Within DFT (LDA), the ordered Ge₀.₇₅Si₀.₂₅ (110) surface [P2₁/m, No. 11] (10.1 Å film, hydrogen-capped) is found to have a calculated direct band gap of 1.240 eV.
When bulk HgSe (F-43m) is measured, the band gap is 0.0 eV (zero-gap material). Within HSEsol, the HgSe (001) surface [Pmmn, No. 59] (6.4 Å film) is found to have a calculated direct band gap of 1.075 eV.
Within HSEsol, the ordered Cd₀.₂Hg₀.₈Se₀.₆Te₀.₄ (100) surface [Imm2, No. 44] (8.9 Å film) is found to have a calculated direct band gap of 1.219 eV.
Within DFT-PBEsol, MgCd3SSe3 [Cm] is found to have a calculated direct band gap of 1.002 eV.
Within HISS, La₂NSeF [C2/m, No. 12] is found to have a calculated direct band gap of 3.637 eV.
the Rb₂HfF₆ (112̄0) surface [P3̄m1, No. 164] (12.2 Å film) was studied in N12-SX, where its calculated direct band gap equals 8.022 eV.
Within r2SCAN+D4, the BaBePH (112̄0) surface [P3m1, No. 156] (6.0 Å film) is found to have a calculated direct band gap of 1.629 eV.
Within rVV10, a 2D sheet of Ac₂SiBr₂ [P3̄m1, No. 164] (2 layers) is found to have a calculated direct band gap of 0.434 eV.